{"formula": "4H-silicon carbide", "sg": "P6₃mc", "case": "Sc-on-Si substitution adjacent to an As-on-Si substitution, 4H polytype, charge +1, spin 1/2, on the hexagonal site of Si and the quasi-cubic site of Si, about Cs symmetry, nucleus: C with 3 Si at 1.86 to 1.88 Å and 1 Sc at 2.16 Å, with the most spin", "xc": "PBEsol on HSE06 geometries", "¹³C Fermi contact term a [MHz]": 35.2, "dipolar part of the ¹³C hyperfine interaction, (A∥ − A_iso)/2 [MHz]": 32.8, "spin-up minus spin-down electron count in the atom's Voronoi cell [electrons]": 0.350}